Task: estimate the r2SCAN result for a complex of Al at the Sc position and the H interstitial in cubic Sc₂O₃ in Ia-3, No. 206 (charge +1, on the Sc site with 6 O at 2.12 Å, atom: Sc with 6 O at 2.06 to 2.24 Å and 1 H at 2.18 Å, 2.2 Å from the defect).
Answer: QTAIM atomic charge of Sc in the ground state 2.05 e and Bader charge difference Δq of Sc (defective minus pristine crystal) -0.02 e